DFT results

According to DFT (r2SCAN), the (010) surface of BiP9 (P21/m) has a surface energy of 0.05 J/m².